Simulation summary

Crystal, Space group, System, Functional, Result
In4NPAs2, Cm, +1% biaxial strain in the (001) plane, DFT (PBE), longest distance from In to its first shell of neighbours 2.745 Å; strain normal to the (001) plane -1.013 %
InGaAsSb, Pmm2, -, r2SCAN meta-GGA, longest distance from In to its first shell of neighbours 2.787 Å
In4N3As, Pmm2, at 5 GPa, DFT (PBEsol), longest distance from In to its first shell of neighbours 2.180 Å; change in volume -4.243 %
In4O4SSe, Pmmm, +2% biaxial strain in the (001) plane, DFT (PBEsol), longest distance from In to its first shell of neighbours 2.237 Å; strain normal to the (001) plane -1.512 %
KInHf2Se6, Amm2, -, DFT (PBEsol), longest distance from In to its first shell of neighbours 2.836 Å
InTaO4, Cmmm, -1% biaxial strain in the (100) plane, DFT (PBE), longest distance from In to its first shell of neighbours 2.236 Å; strain normal to the (100) plane 0.389 %
In3P2As, Cc, -1% uniaxial strain along [001], DFT (PBEsol), longest distance from In to its first shell of neighbours 2.625 Å; mean transverse strain 0.289 %
In2Ga3AlN6, Pm, +0.75% biaxial strain in the (001) plane, DFT (PBE), longest distance from In to its first shell of neighbours 2.192 Å; strain normal to the (001) plane -0.340 %